Calculated properties

MoPtAl (space group Cmmm) was studied in GGA-PBEsol, where its formation energy equals -0.4 eV/atom.
RuIrO4 (space group Cmmm) (+3% uniaxial deformation along [010]) was studied in LDA, where its density of states within about 0.2 eV of the Fermi level equals 0.504 states/eV per atom.
Within GGA-PBEsol, WMo11 (space group Immm) (+3.6% [001]/[010] shear strain) is found to have a density of states within about 0.4 eV of the Fermi level of 0.640 states/eV per atom, an energy relative to the unstrained cell of 7.043 meV/atom and a shear stress of 4.048 GPa.
Within GGA-PBEsol, HfCoGe (space group Pnma) (ε_biax = +4.5% in the (010) plane) is found to have a density of states within about 0.4 eV of the Fermi level of 0.757 states/eV per atom, an energy relative to the unstrained cell of 43.86 meV/atom and a mean in-plane stress, positive in tension of 9.730 GPa.
Within r²SCAN, Hf3PdSi3 (space group C2/m) is found to have a density of 10.34 g/cm³, a mean distance to the nearest neighbour of 2.520 Å, a lattice constant a of 10.04 Å, a lattice constant b of 3.866 Å, a lattice constant c of 12.78 Å and a β of the conventional cell of 110.0 °.
Within GW (G0W0 from PBEsol), yttrium sesquiselenide (Y2Se3) (space group P-3m1) (+2.25% [1-100]/[0001] shear strain) is found to have a calculated band gap of 1.9 eV.
Within GGA-PBEsol, Sc4RhNi2Zn (space group R-3m) is found to have a volume of 16 Å³/atom.
YAgSn (space group P63mc) (ε_biax = +1.2% in the (0001) plane) was studied in SevenNet-0 (machine-learned potential), where its energy relative to the unstrained cell equals 2.668 meV/atom and its mean in-plane stress, positive in tension equals 1.442 GPa.